Calculated properties

Within scalar-relativistic Hartree-Fock, an isolated pair of neutral Tc and Sb atoms (lowest electronic state found, relative to the separate atoms) (remark: not checked against measurements) is found to have an interaction energy (2.4 Å apart) of 0.534 eV.
The [01-1]-oriented step edge, as found on vicinal surfaces inclined toward (111), on the (211) face of molybdenum (Mo) in Im-3m, cubic (one atomic layer in height, derived from (433) without reconstruction, steps separated by terraces of width 6.3 Å) was studied in LDA on rescaled PBEsol geometries (remark: the same calculation in r2SCAN+rVV10 missed its lab check; depends on the convention for the terraces' area, here their perpendicular projection), where its step formation energy per period equals 319 meV and its step formation energy per length equals 72.4 meV/Å.